DFT results

| Crystal | Symmetry | System | Theory | Result | experimental value |
|---|---|---|---|---|---|
| ordered Hf0.5Zr0.5O2 | P2_1/m | (010) face, 3.6 Å film | DFT-LDA | electron affinity 3.10 eV | - |
| WZ AlAs | - | Sn-on-Al substitution, 1 in 24 | PET-OMat-S (machine-learned potential) | substitution energy 1.22 eV | - |
| gray As | R-3m | (11-20) face, 9.5 Å film | DFT (PBEsol) | work function 4.80 eV | As (R-3m): work function = 4.79 eV (photoelectric) |
| NbSnS2Se2 | P3m1 | - | DFT-LDA | density of states within about 0.4 eV of the Fermi level 0.356 states/eV per atom | - |